Compound, Space group, Case, Functional, Remark, Result
α-cristobalite SiO2(101) with 4.9 NH2 per nm², -, "band of the twist of NH2 bonded to Hf and Si (the higher in wavenumber of 2 such; one mode per cell) at the reacting site after the step N-H* + HfCl4 → N-HfCl3* + HCl, 1.6 nm² cell", r2SCAN+rVV10, such values missed their lab check in r2SCAN+rVV10; one of several forms of this termination; the product may have lower forms, harmonic frequency 1021 cm^-1; harmonic vibrational frequency upon H-to-D isotopic substitution 795 cm^-1
4H-SiC, -, "complex of a H interstitial and an O interstitial, 4H polytype, charge +1, on the C site with 4 Si at 1.88 to 1.90 Å, atom: C with 1 H at 1.09 Å, 1 O at 1.42 Å and 2 Si at 1.83 to 1.84 Å, 1.1 Å from the defect", PBEsol ΔSCF on r2SCAN geometries, such values missed their lab check; it made C-H's shift too negative, C 1s XPS chemical shift vs. the equivalent site in the defect-free crystal 2.24 eV; C 1s core-level shift with respect to the site-averaged pristine bulk value 2.21 eV
"Si(110), with one H on each top Si atom", -, "etch step (*Si)(*SiH)2SiH + HBr(g) → (*SiH)2SiHBr + *SiH (HBr breaking the Si-Si back bond), 1.25 nm² cell", r2SCAN+rVV10, -, bond length d_Si–Br in the product for the bond formed in the reaction 2.25 Å; bond length d_Si–H in the product for the bond formed in the reaction 1.49 Å
"gallium-doped Hf0.5Zr0.5O2 in the polar Pca2_1 phase, Ga on 6.25% of cation sites with compensating V_O on 1.56% of O sites", -, "clamped to the polar phase's (111) plane at +3% biaxial strain, in its own lowest orientation, one quasi-random Hf15Zr15Ga2O63 cell", r2SCAN+rVV10, the best-oriented polar phase is strongly distorted, effective coordination of O atoms 3.2; mean bond length around O 2.128 Å
"tetragonal (P42/nmc) ZrO2 with La on 3.12% of the cation sites, Ga on 3.12% of the cation sites and compensating vacancies on 1.56% of the O sites", -, "stress-free, one quasi-random Zr30LaGaO63 cell", r2SCAN, the same calculation in r2SCAN+rVV10 missed its lab check, "average clamped static dielectric constant 48.2; minimum principal value of the static relative permittivity tensor at fixed strain 20.3; second-largest principal static permittivity at constant strain 53.8; ε_max^S (static, largest principal value) 70.6"
cyclo[C(CHC)CHCHCHCHCH]* + O* → cyclo[C(CHC)CHCCHCHCH]* + OH* on Ru(10-11), -, -, harmonic transition-state theory on RPBE//rev-vdW-DF2, "close to its periodic image, so may depend on the cell's size", "log10 of the forward rate constant in s⁻¹ at 200 °C, per site at unit coverages -6.9; log10 of the forward rate constant in s⁻¹ at 300 °C, per site at unit coverages -3.4; log10 of the forward rate constant in s⁻¹ at 400 °C, per site at unit coverages -0.9; log10 of the backward rate constant in site⁻¹ s⁻¹ at 300 °C and unit coverages 4.4"
"Ta-substituted SnO2 (P42/mnm, Sn-site dopant fraction x = 4.17%, N_Ta = 1.1×10²¹ cm⁻³)", -, "periodic array of neutral dopants, at the undoped r2SCAN lattice, no spin-orbit coupling", HSE06 on r2SCAN geometries, not checked against measurements, mean energy of the second-lowest Ta d level in the conduction band (above the valence band edge) 5.67 eV; bottom of the second-lowest Ta d level in the conduction band (above the valence band edge) 5.47 eV; top of the second-lowest Ta d level in the conduction band (above the valence band edge) 5.81 eV; filling of the second-lowest Ta d level in the conduction band 0.0 %; share on Ta of the second-lowest Ta d level in the conduction band 69 %
amorphous HfO2 between TiN(001) electrodes with 5.2 more O per nm², -, O atom (bonded to 1 Si at 1.66 Å and 2 Hf at 2.09 to 2.17 Å; bonded to the added Si; 3.9 Å into the amorphous HfO2 from the electrode's outer plane) at Si on Hf's site (3.1 Å into the amorphous HfO2 from the electrode's outer plane) in a stack, PBEsol ΔSCF on r2SCAN geometries, "atoms' shifts narrowly missed their lab check; one small model of the interface; the stack has a lower, rebuilt form; the shift's zero is unsure by a few tenths of an eV", "O 1s binding energy shift with respect to the average in defect-free amorphous HfO2 at 3–5.5 Å from the metal 0.32 eV; initial-state binding-energy shift ΔE_init of O 1s w.r.t. the site average in pristine a-HfO2 at a distance of 3 to 5.5 Å from the metal -0.10 eV; core-hole screening contribution to the O 1s binding energy shift, referenced to the average over sites 3–5.5 Å from the metal in defect-free a-HfO2 0.42 eV"
"wz-GaN:Zn,Sn with 8.33% Zn and 8.33% Sn as percentages of all cation sites", -, "stress-free, one quasi-random Ga40Zn4Sn4N48 cell, single domain", PBEsol, not checked against measurements, "e33 0.88 C m⁻²; e31 -0.47 C m⁻²; e15 -0.32 C m⁻²; effective piezoelectric stress coefficient e31,f of a clamped film -0.71 C m⁻²"
w-Al0.75Sc0.25N with 12.5% O on the anion sublattice and 4.17% compensating vacancies on the cation sublattice, -, "stress-free, one quasi-random Al34Sc12N42O6 cell, uniform polarization reversal through the layered hexagonal structure", PBEsol, not checked against measurements, polarization switching barrier 89.9 meV per formula unit; total energy change on polarization reversal with the dopant configuration frozen 21.6 meV per formula unit
free pair of neutral sodium and rhodium atoms, -, "lowest electronic state found, spin-unrestricted", scalar-relativistic Hartree-Fock, unlike r2SCAN's, 2M_S at R = 0.3 Å 2; 2M_S at R = 0.35 Å 2; 2M_S at R = 0.6 Å 4; 2M_S at R = 0.8 Å 2; 2M_S at R = 1.5 Å 2; 2M_S at R = 1.6 Å 2
AlN, -, "N antisite on the Al site, in its lowest form at each charge", HSE06, not checked against measurements, "defect relaxation volume for q = 0 -6.1 Å³; strain derivative of the formation energy in charge state 0 under tensile biaxial strain in the (001) plane 61 meV/%; minimum ∂E_form/∂ε over orientations, uniaxial tension along [100] with lateral relaxation, charge state 0 -27 meV/%; strain derivative of the defect formation energy for uniaxial stress along [100] (tensile strain positive), charge state 0, maximum over defect orientations 119 meV/%"
gas-phase reaction Ru(C2H5)Cp(CO) + Si(OOH)(OSiH3)3 → RuH(OOSi(OSiH3)3)(C2H5)Cp(CO), -, second reactant: a molecular model of a hydroperoxide; surface modeled: silica, PW6B95-D3(BJ)//ωB97X-D3(BJ), not checked against measurements, enthalpic barrier at 298 K from infinitely separated reactants along the singlet reaction path 54.0 kJ mol⁻¹
bilayer of WSSe (S-W-Se from the bottom) on MoSSe (S-Mo-Se from the bottom) with its upper layer shifted 5/12 of the cell's long diagonal from AbA AbA stacking, -, "sites lettered from the bottom, anions in capitals, strained to a common lattice, AbA BcB is at 1/3", r2SCAN+rVV10, not checked against measurements, relative energy with respect to AbA BcB stacking 8.97 meV per unit cell; van der Waals gap (distance between facing atomic planes) 3.247 Å; potential step ΔV (upper minus lower vacuum) 1380.3 mV
reaction AlH(Cp)* → Al(Cp)* + H* on Al-terminated Al3Ti(110), -, -, RPBE//rev-vdW-DF2, -, activation energy from the adsorbed reactant 0.28 eV
bare Cu2O(111) surface, -, "ordered monolayer of the phosphonic acid C6H6F9O3P (R-PO(OH)2 → RPO3H* + H*, R = 1H,1H,2H,2H-perfluorohexyl, H* on a surface anion), 2.15 molecules per nm², 2 per cell", r2SCAN+rVV10 on rev-vdW-DF2 geometries, "this kind of calculation missed its lab check; such changes were mostly too negative; a non-stoichiometric surface may be more stable; a proton has passed between the heads, so the equation gives their average form; includes a rearrangement of the surface", "ΔWF upon coating (vacuum-level offset, band bending not included) -0.08 eV"
the gas-phase dissociative ionization e⁻ + ZnH(SH) → Zn(SH)⁺ + H + 2 e⁻, -, -, r2SCAN-D4//ωB97X-D3(BJ), not checked against measurements, thermodynamic threshold (T = 0 K) 11.61 eV
O impurity at the coincidence-matched Rh(111)/Ta(110) (bcc) heterointerface, -, "most stable interstitial site, one solute atom per 0.75 nm², matched at 6:5 surface cells, rotated by 19.5°, Ta strained by -0.4% and -2.4%", r2SCAN, "not checked against measurements; an idealized interface, with no sites tried inside the Ta", segregation energy with respect to the interstitial solute in bulk Rh (negative if bound) -4.64 eV
PdAl2, Fm-3m, r2SCAN structure, PBEsol + Boltzmann transport with a constant relaxation time, the same calculation in r2SCAN missed its lab check on Hall coefficients for a constant mean free path, ordinary Hall coefficient for ωcτ ≪ 1 at 295 K (RH < 0 for electrons) 0.754 ×10⁻¹⁰ m³/C
an α-In2Se3-type monolayer of In2S3, -, "at +2% biaxial strain, relaxed from a polar start, fourfold metal below and sixfold above", PBEsol with spin-orbit coupling, not checked against measurements, valence band edge position EV relative to E_vac above the slab (at 0.38 of the path from Γ to M) -7.094 eV; E_CBM(Γ) − E_vac (top side) -6.007 eV
wurtzite GaN alloyed with Sc at 25% of the cation sites, -, "stress-free, one quasi-random Ga36Sc12N48 cell, uniform polarization reversal through the layered hexagonal structure", r2SCAN+rVV10, -, volume per cation at the transition state 23.07 Å³; c/a at the transition state 1.339; calculated band gap (at the transition state) 2.04 eV
amorphous indium gallium oxide with an atomic In:Ga ratio of 1:1, -, "O atom (bonded to 1 In and 2 Ga; 3.88 Å from the defect) at interstitial H (charge -1; as H on metal; nearest metals Ga at 1.7 Å, In at 2.0 Å, Ga at 2.7 Å, In at 3.3 Å and In at 3.3 Å)", r2SCAN, "not checked against measurements; a learned potential made the glass; usually not the lowest form at this charge; without the cell's charged background, about 0.2 eV higher per unit of positive charge; with the core hole its sign may differ", initial-state oxygen 1s core-electron binding energy minus its mean value in the film without defects -0.04 eV; initial-state chemical shift of the O 1s XPS binding energy from the same atom's defect-free value -0.29 eV
Laves phase CsBi2, -, r2SCAN structure, LAK, "without dispersion, so weakly bound layers or chains may lie too far apart", ⟨vF⟩ 11.3 ×10⁵ m/s
reaction WCl2Br2(g) + e⁻ → WCl2Br⁺(g) + Br(g) + 2e⁻, -, -, PBE0-D3(BJ)//ωB97X-D3(BJ), not checked against measurements; a ground state's spin is unsure, thermodynamic threshold (T = 0 K) 11.40 eV
gaseous GaMeF2, -, name: difluoro(methyl)gallium, binary-encounter-Bethe (BEB) theory on Hartree-Fock orbitals with an ωB97M-V threshold, not checked against measurements, total electron ionization cross section at 15 eV 0.194 Å²; total electron ionization cross section at 20 eV 1.26 Å²; total electron ionization cross section at 30 eV 3.47 Å²; total electron ionization cross section at 50 eV 5.80 Å²; total electron ionization cross section at 70 eV 6.71 Å²; total electron ionization cross section at 100 eV 7.05 Å²
dissociative ionization of gaseous RhI3 into RhI2 + I⁺ + 2 e⁻ by electron impact, -, -, ωB97M-V//ωB97X-D3(BJ), "not checked against measurements; includes a large, rough spin-orbit shift; a ground state's spin is unsure", thermodynamic threshold (T = 0 K) 11.73 eV
gas-phase reaction TiI4 + H2 → TiHI3 + HI, -, -, ωB97M(2)//PBE0-D3(BJ), not checked against measurements, "molar enthalpy of reaction, Δ_rH_m, at 298 K 185.5 kJ mol⁻¹"
oxidative addition reaction IrCl(CO)2 + SiH4 → IrH(SiH3)Cl(CO)2 in the gas phase, -, -, CCSD(T)//ωB97X-D3(BJ), the same calculation in ωB97M-V missed its lab check on transition metals' reaction enthalpies, H(products) − H(reactants) at 298 K -110.3 kJ mol⁻¹
Ni(111) with adsorbed CH3CH2CH3, -, -, r2SCAN+rVV10//rev-vdW-DF2, the same calculation in rev-vdW-DF2 missed its lab check, "Ead (negative = bound) -0.44 eV; E_f (vs. CH4(g), H2(g)) 1.06 eV"
"aqueous conversion of [TaCl2(OH)4]⁻ (octahedral, singlet) to [TaOCl2(OH)2(H2O)]⁻ (octahedral, singlet)", -, balanced by liquid water, ωB97M-V/SMD//B3LYP-D4 with 12 explicit outer waters and a learned potential's vibrations, not checked against measurements; unsure by about 10 kJ/mol, ΔG°(25 °C) 14.0 kJ mol⁻¹
O interstitial in amorphous In-Zn-O (In:Zn = 5:1), -, "at a site where it rests at charge 0 as a peroxide ion, with O bonded to In at 2.12 Å, In at 2.19 Å, and O bonded to In at 2.18 Å, In at 2.42 Å", HISS, "a learned potential made the glass; not checked against measurements, and a related check on crystals missed; a single hole may be bound too weakly; one site in one model", correlation energy U -1.40 eV
P2O5-SiO2 glass with an atomic ratio Si:P of 8:1 (model composition Si32P4O74), -, "one Kr atom, at one cell's bottleneck, centred 2.84 Å from the nearest atom of the undisturbed glass, closest contact Kr to O 3.00 Å", r2SCAN+rVV10, the glass is a bond-switching model; bonds of the glass change; the gas only turns or shifts at the saddle; counted from a lower form of the glass, "distance covered in the barrier-crossing hop 0.1 Å; maximum net host-atom displacement Δr_max for the jump 2.4 Å; Em of that single hop from its higher-energy site (coarser settings) 0.81 eV; barrier height of that single hop above the lower of its two minima, at coarser numerical settings 1.06 eV"